Relaxed structures from a DFT study of interstitial Fe near the interface of Si4O5N2 on Si(001)

They can include metastable forms and reference structures, such as a clean host or a free molecule. Learned potentials proposed many of the starting structures, and made any amorphous part.

A periodic cell (H6N22O54Si154), relaxed in r2SCAN:
236
Lattice="11.5491 0 0 0 11.5491 0 -0.5436 -0.5228 28.8671" pbc="T T T"
O 11.134 7.305 0.14
O 0.416 11.322 0.297
O 3.323 11.396 0.308
Si 10.318 11.411 0.494
Si 2.205 3.498 0.625
Si 9.307 3.873 0.555
Si 4.958 11.476 0.602
O 6.916 7.274 0.674
Si 5.207 3.659 0.776
Si 5.533 8.055 0.778
Si 9.657 7.477 0.929
Si 2.59 7.239 1.145
Si 1.87 11.286 1.095
O 4.409 6.883 1.333
Si 9.572 1.802 1.784
Si 5.502 1.748 2.044
Si 9.634 9.559 1.951
Si 1.745 5.337 2.142
Si 1.853 1.76 2.215
Si 5.261 5.499 2.211
Si 9.345 5.573 2.191
Si 1.931 9.264 2.237
Si 5.577 9.795 2.215
Si 7.591 1.746 3.23
Si 7.649 9.605 3.334
Si 11.364 1.839 3.389
Si 7.353 5.667 3.413
Si 11.322 5.516 3.467
Si 11.447 9.401 3.454
Si 3.727 1.691 3.593
Si 3.52 5.418 3.714
Si 3.757 9.44 3.653
Si 7.483 3.669 4.709
Si 7.506 7.624 4.727
Si 11.427 11.405 4.734
Si 11.367 7.482 4.807
Si 7.594 11.46 4.753
Si 11.368 3.654 4.876
Si 3.682 7.46 4.921
Si 3.681 3.54 5.03
Si 3.693 11.356 4.961
Si 9.421 7.53 6.139
Si 9.503 11.414 6.127
Si 5.667 3.633 6.242
Si 9.398 3.684 6.157
Si 1.719 7.519 6.215
Si 5.644 7.53 6.203
Si 1.723 11.407 6.207
Si 5.683 11.386 6.183
Si 1.71 3.628 6.291
Si 9.457 1.754 7.539
Si 9.426 5.615 7.535
Si 1.712 9.472 7.535
Si 9.448 9.479 7.498
Si 1.729 1.719 7.628
Si 5.642 1.714 7.589
Si 1.745 5.602 7.593
Si 5.653 5.598 7.565
Si 5.619 9.466 7.552
Si 3.692 1.726 8.922
Si 7.551 1.715 8.937
Si 3.701 5.613 8.925
Si 11.352 5.613 8.932
Si 3.651 9.483 8.873
Si 7.544 9.473 8.906
Si 11.356 9.483 8.901
Si 11.357 1.739 8.953
Si 7.544 5.609 8.952
Si -0.186 -0.181 10.326
Si 3.66 -0.186 10.293
Si 7.526 -0.186 10.33
Si -0.173 3.666 10.286
Si 3.69 3.653 10.262
Si 7.53 3.651 10.266
Si -0.175 7.578 10.268
Si 3.662 7.583 10.256
Si 7.536 7.566 10.279
Si 1.771 3.64 11.634
Si 9.44 3.622 11.616
Si 5.605 3.666 11.626
Si 5.585 7.648 11.61
Si 9.464 7.595 11.632
Si 1.759 -0.182 11.693
Si 5.565 -0.177 11.67
Si 9.451 -0.175 11.699
Si 1.745 7.55 11.655
Si 9.479 5.598 12.839
Si 5.538 5.68 12.845
Si 5.561 1.745 13.023
Si 1.75 5.573 12.959
Si 1.742 1.744 13.067
Si 9.438 1.746 13.065
Si 1.797 9.451 13.086
Si 5.612 9.509 13.119
Si 9.444 9.477 13.089
Si 7.514 5.763 14.042
Si -0.218 5.428 14.252
Si 3.689 5.661 14.306
Si 7.474 1.714 14.391
Si 3.67 1.802 14.444
Si -0.157 9.409 14.412
Si -0.189 1.7 14.45
Si 3.707 9.451 14.533
Si 7.549 9.615 14.527
Si 7.319 3.85 15.29
Si -0.135 7.351 15.538
Si 7.521 7.537 15.593
Si -0.191 -0.244 15.821
Si 3.728 -0.11 15.829
Si -0.276 3.607 15.844
Si 3.6 3.801 15.752
Si 3.725 7.463 15.872
Si 7.609 -0.022 16.072
Si 9.051 3.852 16.76
Si 5.611 4.442 16.801
Si 9.473 7.075 16.786
Si 1.677 6.875 16.937
Si 1.739 0.171 17.038
H 1.725 1.67 17.04
Si 5.769 6.795 16.953
Si 1.691 4.368 17.073
Si 5.567 -0.049 17.334
N 9.261 5.422 17.424
Si 9.67 -0.043 17.487
O 8.284 2.753 17.787
O 1.371 7.849 18.233
O 5.345 10.108 18.237
O 6.024 3.953 18.349
N 5.632 1.342 18.446
N 9.749 7.629 18.424
O 10.226 1.12 18.538
O 6.262 6.981 18.512
O 9.463 10.23 18.468
Si 6.882 2.599 18.618
O 1.965 3.708 18.559
Si 9.666 6.001 18.962
Si 1.827 -0.053 19.377
Si 9.367 8.934 19.433
O 11.1 5.434 19.463
N 3.542 -0.105 19.638
O 3.399 8.667 19.598
Si 4.414 9.938 19.586
Si 1.788 8.375 19.7
Si 4.52 1.322 19.81
Si 7.105 7.072 19.899
Si 10.843 1.327 20.047
N 1.022 1.489 19.963
Si 1.899 3.041 20.042
N 7.777 8.672 20.023
O 7.38 2.334 20.125
N 8.447 5.928 20.137
N 1.162 9.991 20.06
N 3.462 2.53 20.581
O 1.324 7.1 20.681
O 7.54 -0.286 20.804
Si 0.408 5.702 20.823
O 10.352 9.027 20.772
O 5.404 9.711 20.845
O 10.575 -0.004 20.914
O 10.118 2.51 20.898
H 6.107 6.848 20.944
O 1.296 4.298 20.98
Si 7.013 9.757 21.092
Si 7.028 1.195 21.248
Si -0.126 10.199 21.189
N 5.347 1.167 21.363
Si 8.975 5.667 21.748
N 10.709 5.883 22.026
H 2.881 0.534 22.105
Si 3.858 1.626 22.089
O 8.595 4.174 22.245
Si 9.229 2.69 22.271
O 7.977 1.664 22.468
O 8.078 6.73 22.578
O 7.358 9.311 22.623
O 0.528 10.398 22.67
O 5.635 7.541 23.37
Si 7.238 7.865 23.362
O 10.155 2.465 23.564
O 3.918 2.075 23.656
H 1.307 4.899 23.66
Si 10.922 6.225 23.706
O 10.752 7.826 23.98
H 7.167 4.422 24.232
Si 0.987 10.912 24.166
N 0.842 5.553 24.275
O 3.201 8.153 24.341
O 2.496 -0.048 24.383
O 9.647 5.614 24.512
O 0.03 0.574 24.629
Si 4.684 7.573 24.68
Si 3.565 1.059 24.921
Si 10.453 1.681 24.941
N 7.809 7.778 24.977
N 7.122 4.963 25.084
N 0.844 9.506 25.122
O 4.578 6.045 25.26
Si 10.864 8.777 25.296
O 4.917 0.307 25.407
Si 8.362 6.113 25.393
O 9.761 9.945 25.41
O 9.167 0.937 25.592
Si 2.166 8.539 25.551
Si 1.333 5.591 25.926
N 5.333 8.649 25.861
O 10.957 2.787 25.99
Si 5.726 5.168 26.037
Si 7.022 8.826 26.119
N 7.25 10.564 26.075
O 3.015 1.956 26.154
O 1.809 7.109 26.236
Si 8.88 11.029 26.242
O 2.464 4.489 26.281
O 10.842 7.886 26.635
Si 5.92 -0.033 26.656
N 5.083 3.705 26.703
O 2.909 9.439 26.663
Si 3.391 3.341 26.946
N 0.005 5.257 26.967
N 8.818 6.16 27.027
Si 4.401 9.179 27.186
O 6.42 1.353 27.344
Si -0.381 3.629 27.34
O 6.286 6.05 27.255
Si 10.439 6.503 27.399
O 7.373 8.379 27.637
O 9.253 11.025 27.828
Si 6.085 2.863 27.876
N 5.069 10.616 27.879
Si 7.51 6.783 28.139
O 0.749 2.812 28.16
O 4.267 8.002 28.288
O 7.489 3.471 28.394
O 9.963 3.638 28.389
H 1.982 6.776 28.548
N 3.189 3.162 28.689

A periodic cell (FeH12N44O108Si308, charge +2, net moment 2 μB), relaxed in HSE06:
473
Lattice="11.5491 11.5491 0 -11.5491 11.5491 0 -0.5436 -0.5228 28.8671" pbc="T T T"
O -0.645 7.261 0.145
O -0.637 18.818 0.155
O 0.403 11.301 0.337
O -11.154 11.357 0.329
O -8.239 11.373 0.342
Si 4.384 7.428 0.368
O 3.33 11.201 0.388
Si -1.244 11.397 0.513
Si 10.301 11.417 0.516
Si 2.165 3.435 0.621
Si -2.246 3.822 0.572
Si 4.972 11.157 0.635
Si -6.591 11.333 0.609
Si -2.267 15.37 0.564
O 5.186 17.581 0.64
Fe 3.352 5.527 0.711
Si -6.953 7.538 0.68
Si -6.284 14.938 0.677
Si 2.2 15.101 0.654
Si 5.189 14.795 0.818
Si -2.088 7.438 0.987
Si 2.063 7.628 0.995
Si -2.068 18.997 0.993
Si 2.292 19.106 1.036
Si -9.699 11.33 1.13
Si 1.854 11.314 1.148
O -5.886 16.452 1.248
O 5.521 7.584 1.685
O -5.97 8.137 1.828
Si -1.973 13.333 1.818
Si 9.555 13.327 1.824
Si -1.997 9.563 1.968
Si 1.794 17.054 2.044
Si -1.968 21.109 1.972
Si 1.625 5.561 2.142
Si 5.493 12.947 2.135
Si -6.064 13.174 2.114
Si 5.458 16.751 2.062
Si -2.215 5.512 2.219
Si 5.572 9.39 2.226
Si 1.854 13.358 2.227
Si -2.186 17.072 2.228
Si -6.003 9.717 2.298
Si -9.716 13.343 2.267
Si 1.834 20.951 2.381
Si 5.601 5.967 2.494
Si 1.813 9.412 2.454
Si 7.581 13.246 3.269
Si -3.954 13.307 3.266
Si -0.213 1.861 3.424
Si -4.179 5.591 3.439
Si 7.634 9.541 3.384
Si -3.927 9.66 3.404
Si -0.18 13.402 3.414
Si -0.153 17.101 3.434
Si -0.275 5.557 3.532
Si -0.235 9.445 3.549
Si 3.642 17.096 3.524
Si -0.189 20.997 3.527
Si 3.56 5.663 3.599
Si 3.709 13.249 3.628
Si -7.84 13.321 3.635
Si 3.743 9.462 3.718
Si -7.848 9.572 3.741
Si -3.981 17.249 3.687
Si -4.058 7.61 4.716
Si 7.494 15.179 4.747
Si -0.183 11.45 4.795
Si 7.557 11.43 4.784
Si 11.372 11.442 4.788
Si -3.966 11.504 4.819
Si -4.033 15.187 4.805
Si -0.174 19.043 4.829
Si -0.184 3.674 4.906
Si 3.7 3.719 4.929
Si -0.216 7.517 4.874
Si 7.599 7.675 4.905
Si -0.163 15.245 4.865
Si 3.707 15.215 4.922
Si 3.71 19.063 4.88
Si 3.668 7.54 5.013
Si 3.681 11.394 5.008
Si -7.893 11.467 5.04
Si -2.154 3.686 6.191
Si -2.17 7.535 6.172
Si -5.907 7.557 6.197
Si -9.868 11.446 6.25
Si -5.887 11.436 6.224
Si 1.697 11.407 6.227
Si 5.664 11.407 6.224
Si 9.466 11.42 6.173
Si -2.073 11.453 6.199
Si -5.908 15.237 6.246
Si -2.105 15.243 6.201
Si 1.755 15.224 6.24
Si 5.645 15.213 6.226
Si 1.754 19.081 6.195
Si 1.748 3.696 6.258
Si 1.694 7.548 6.272
Si 5.655 7.562 6.265
Si -2.045 19.117 6.258
Si -2.115 9.492 7.524
Si 1.724 21.032 7.535
Si 1.73 1.782 7.62
Si -5.899 5.623 7.559
Si -2.137 5.623 7.56
Si 1.739 5.623 7.62
Si -5.93 9.489 7.556
Si 1.699 9.498 7.578
Si 5.62 9.498 7.599
Si 9.484 9.516 7.575
Si -5.928 13.317 7.606
Si -2.083 13.336 7.597
Si 1.742 13.309 7.596
Si 5.628 13.304 7.594
Si 9.44 13.317 7.57
Si -5.894 17.172 7.603
Si -2.103 17.17 7.585
Si 1.758 17.172 7.582
Si -0.207 5.629 8.949
Si 3.697 5.634 8.947
Si -7.893 9.501 8.875
Si -4.016 9.498 8.921
Si -0.206 9.5 8.925
Si 3.646 9.505 8.901
Si 7.553 9.498 8.939
Si -7.869 13.303 8.934
Si 3.684 13.295 8.922
Si -0.168 17.176 8.949
Si 3.704 17.18 8.922
Si -0.153 21.061 8.938
Si -0.189 1.775 8.954
Si -4.021 5.628 8.961
Si -4.012 13.312 8.952
Si -0.163 13.315 8.96
Si 7.533 13.297 8.95
Si -3.998 17.178 8.979
Si -0.156 -0.144 10.337
Si -4.028 3.676 10.278
Si -0.18 3.688 10.3
Si -7.885 7.599 10.254
Si -4.019 7.586 10.284
Si -0.177 7.593 10.281
Si 3.66 7.602 10.274
Si 7.54 7.586 10.299
Si -7.887 11.382 10.294
Si -4.027 11.396 10.331
Si -0.175 11.394 10.333
Si 3.66 11.39 10.303
Si 7.527 11.394 10.343
Si -7.863 15.222 10.277
Si -4.02 15.227 10.292
Si -0.154 15.234 10.299
Si 3.69 15.222 10.26
Si -0.159 19.143 10.281
Si -2.114 3.641 11.62
Si 1.768 3.657 11.641
Si -2.09 7.613 11.632
Si -5.966 7.665 11.61
Si 5.587 7.666 11.619
Si -5.946 15.233 11.637
Si -2.096 15.19 11.618
Si 1.783 15.204 11.642
Si 5.6 15.23 11.628
Si -2.074 19.161 11.635
Si 1.743 7.565 11.663
Si -9.774 11.389 11.704
Si -5.983 11.394 11.67
Si -2.096 11.403 11.693
Si 1.764 11.382 11.701
Si 5.567 11.392 11.677
Si 9.465 11.4 11.694
Si 1.757 19.112 11.659
Si -2.066 5.616 12.835
Si -6.01 5.695 12.837
Si 5.541 5.696 12.846
Si -2.057 17.164 12.836
Si 1.755 5.59 12.962
Si -5.983 13.311 13.024
Si 5.565 13.312 13.024
Si 1.763 17.138 12.96
Si -2.103 1.765 13.063
Si 1.753 1.763 13.071
Si -9.742 9.465 13.083
Si -5.932 9.527 13.113
Si -2.103 9.499 13.078
Si 1.803 9.465 13.088
Si 5.618 9.526 13.121
Si 9.454 9.498 13.081
Si -2.101 13.316 13.063
Si 1.751 13.307 13.068
Si -4.033 5.777 14.027
Si -4.027 17.325 14.028
Si -0.214 5.441 14.244
Si -0.205 16.989 14.245
Si 3.697 5.675 14.302
Si 3.7 17.223 14.301
Si -0.181 1.713 14.443
Si -0.154 9.424 14.399
Si -4.065 13.279 14.382
Si -0.18 13.262 14.443
Si 7.482 13.277 14.382
Si -7.871 13.368 14.442
Si 3.676 13.364 14.44
Si -0.147 20.969 14.399
Si -7.834 9.461 14.527
Si 3.713 9.46 14.53
Si -3.994 9.631 14.514
Si 7.559 9.628 14.517
Si -4.224 3.866 15.275
Si -4.221 15.416 15.277
Si -0.125 7.365 15.524
Si -0.121 18.911 15.526
Si -4.021 7.545 15.572
Si 7.533 7.542 15.577
Si 3.607 3.816 15.742
Si 3.605 15.363 15.739
Si -0.27 3.621 15.829
Si -11.734 11.315 15.804
Si -0.187 11.317 15.807
Si -7.816 11.452 15.815
Si 3.731 11.451 15.816
Si -0.266 15.168 15.83
Si -7.81 7.47 15.861
Si 3.74 7.469 15.866
Si -3.931 11.542 16.057
Si 7.616 11.54 16.056
Si -2.49 3.864 16.74
Si -2.485 15.411 16.742
Si -2.069 7.083 16.761
Si -5.928 15.997 16.788
Si 5.617 15.998 16.785
Si -2.064 18.625 16.765
Si -5.767 6.799 16.934
Si 5.786 6.796 16.939
Si 1.689 6.879 16.917
Si 1.693 18.425 16.918
Si -9.804 11.742 17.015
Si 1.743 11.742 17.017
H -9.825 13.242 17.003
H 1.722 13.242 17.004
Si 1.697 4.378 17.054
Si 1.7 15.924 17.057
Si -5.976 11.515 17.312
Si 5.571 11.513 17.313
N -2.267 5.432 17.402
N -2.26 16.975 17.411
Si -1.874 11.516 17.471
Si 9.675 11.51 17.464
O -3.26 2.759 17.76
O -3.257 14.304 17.758
O 1.384 7.84 18.22
O -6.192 10.123 18.212
O 5.353 10.12 18.21
O 1.391 19.385 18.223
O -5.511 15.501 18.33
O 6.032 15.501 18.327
N -1.799 7.64 18.398
O -2.087 10.238 18.446
O 9.462 10.232 18.439
N -5.908 12.901 18.421
N 5.639 12.899 18.422
N -1.793 19.184 18.4
O -1.31 1.111 18.521
O 1.973 3.717 18.538
O -5.265 6.986 18.488
O 6.293 6.974 18.494
O -1.312 12.667 18.53
O 1.977 15.263 18.541
Si -4.653 14.148 18.594
Si 6.891 14.151 18.593
Si -1.863 6.016 18.935
Si -1.854 17.563 18.944
O -0.433 5.455 19.447
Si -2.172 8.944 19.409
Si -9.707 11.503 19.351
Si 1.839 11.505 19.353
Si -2.17 20.49 19.405
O -0.425 17.006 19.461
O -8.131 8.677 19.566
O 3.411 8.674 19.565
Si 4.419 9.947 19.551
Si -7.124 9.951 19.553
N -7.993 11.456 19.609
N 3.552 11.453 19.608
Si 1.805 8.377 19.677
Si 1.814 19.926 19.679
Si -7.015 12.88 19.782
Si 4.531 12.875 19.785
N 1.04 1.493 19.936
Si -4.42 7.075 19.87
N 1.04 13.043 19.942
Si -4.411 18.617 19.875
Si -0.683 1.317 20.021
Si 1.912 3.046 20.015
N -3.756 8.675 20.011
N 7.795 8.671 20.007
N -10.36 9.993 20.04
N 1.184 9.995 20.042
Si -0.685 12.872 20.032
Si 1.916 14.595 20.021
N -3.079 5.933 20.111
O -4.146 13.86 20.094
O 7.394 13.867 20.095
N -3.064 17.484 20.127
N -8.077 14.08 20.562
N 3.474 14.075 20.567
O 1.345 7.108 20.668
O -1.178 9.032 20.741
O 1.357 18.659 20.673
O -1.178 20.577 20.737
Si 0.433 5.71 20.797
O -6.142 9.717 20.814
O 5.404 9.709 20.808
O -3.998 11.249 20.836
O 7.547 11.25 20.808
Si 0.445 17.262 20.809
O -1.41 2.486 20.885
H -5.417 6.849 20.92
H 6.143 6.842 20.927
O -0.942 11.542 20.901
O 10.613 11.54 20.898
O -1.404 14.038 20.906
O 1.311 4.304 20.956
O 1.322 15.855 20.962
Si -4.541 9.745 21.074
Si 7.007 9.747 21.058
Si -0.104 10.195 21.165
Si -4.51 12.742 21.23
Si 7.035 12.737 21.221
Si -0.102 21.738 21.161
N -6.19 12.726 21.333
N 5.357 12.713 21.334
Si -2.552 5.642 21.71
Si -2.53 17.201 21.727
N -0.818 5.879 22.008
N -0.797 17.435 22.029
H -8.655 12.074 22.078
H 2.893 12.069 22.085
Si -7.68 13.168 22.056
Si 3.87 13.161 22.063
Si -2.307 2.663 22.244
O -2.92 4.151 22.205
O -2.904 15.712 22.228
Si -2.3 14.22 22.267
O 7.979 13.207 22.444
O -3.573 13.224 22.454
O -3.474 6.669 22.56
O -4.245 9.251 22.603
O 7.305 9.269 22.593
O -3.452 18.236 22.573
O -11.024 10.353 22.661
O 0.532 10.377 22.662
Si -4.34 7.799 23.308
Si 7.225 7.821 23.303
O -5.929 7.426 23.372
O 5.638 7.425 23.36
O -1.395 2.429 23.55
O -7.611 13.591 23.637
O 3.947 13.588 23.639
O -1.396 13.979 23.578
H 1.27 4.796 23.686
Si -0.619 6.173 23.689
H 1.329 16.373 23.697
Si -0.588 17.723 23.714
O -0.785 7.753 24.048
Si -10.56 10.877 24.144
O -0.762 19.304 24.076
Si 0.995 10.89 24.15
H -4.491 4.361 24.332
N 0.833 5.483 24.285
O 3.218 8.087 24.322
O -9.058 11.482 24.348
H -4.5 15.981 24.342
N 0.853 17.016 24.313
O -8.332 8.086 24.354
O 2.501 11.486 24.372
O -1.908 5.531 24.452
O -1.896 17.102 24.47
O 0.038 0.541 24.616
O 0.042 12.092 24.641
Si -6.852 7.508 24.695
Si 4.704 7.535 24.668
Si -1.078 1.655 24.921
N -3.737 7.724 24.915
Si -7.967 12.559 24.877
Si 3.574 12.592 24.905
N -3.729 19.318 24.915
Si -1.082 13.202 24.951
N 0.866 9.468 25.104
N 0.873 21.032 25.129
N -4.448 4.932 25.163
N -4.437 16.543 25.18
Si -3.179 6.07 25.299
Si -0.654 8.738 25.328
Si -3.158 17.67 25.305
Si -0.646 20.302 25.349
O -6.949 6.023 25.375
O 4.609 6.074 25.403
O -6.649 11.76 25.366
O 4.901 11.816 25.429
Si 2.18 8.489 25.519
O -1.767 9.888 25.463
O 9.782 9.907 25.464
Si -9.362 8.497 25.555
O -2.353 12.442 25.609
O 9.208 12.465 25.613
N -6.183 8.61 25.839
N 5.366 8.655 25.796
Si 1.328 5.548 25.925
O -0.567 2.777 25.96
Si -4.498 8.802 26.033
Si 7.05 8.848 26.027
N -4.275 10.517 26.017
N 7.271 10.564 26.043
O -0.597 14.309 26.015
Si 1.341 17.097 25.964
O -8.472 13.464 26.137
O 3.036 13.508 26.126
Si -5.819 5.14 26.16
O 1.826 7.06 26.216
Si -5.805 16.736 26.168
O 1.803 18.622 26.232
O 2.47 4.453 26.296
Si -2.654 10.994 26.256
Si 8.903 11.018 26.26
O 2.469 16.021 26.405
O 2.932 9.377 26.634
Si -5.628 11.425 26.593
Si 5.933 11.491 26.649
O -0.653 7.866 26.689
O -8.603 9.373 26.67
N -6.437 15.235 26.715
O -0.671 19.454 26.722
N 5.094 15.226 26.803
N -2.683 6.13 26.928
Si -8.125 14.854 26.903
N -2.702 17.724 26.941
N 0.021 5.226 27.013
Si 3.4 14.838 27.01
N -0.012 16.797 26.994
Si 4.438 9.166 27.118
Si -7.109 9.1 27.186
O -5.051 12.825 27.171
Si -0.4 3.584 27.331
O 6.492 12.861 27.295
O -5.256 6.021 27.415
Si -1.098 6.479 27.404
Si -0.409 15.164 27.361
Si -1.1 18.052 27.416
O -4.09 8.36 27.548
O 7.401 8.373 27.548
O -5.297 17.551 27.509
Si -5.435 14.263 27.789
Si -3.92 6.777 27.931
N -6.462 10.558 27.868
N 5.087 10.561 27.878
O -2.324 10.996 27.852
O 9.223 11.013 27.856
Si 6.079 14.31 27.926
Si -3.935 18.35 27.951
O 0.723 2.757 28.157
O -7.187 7.904 28.249
O 4.393 8.007 28.249
O 0.714 14.386 28.213
O -1.627 3.575 28.353
O -4.097 14.915 28.418
O -1.643 15.195 28.379
O -4.108 3.432 28.485
H 1.096 7.438 28.494
H 1.228 18.817 28.547
N 3.19 14.528 28.728
N -8.355 14.684 28.683
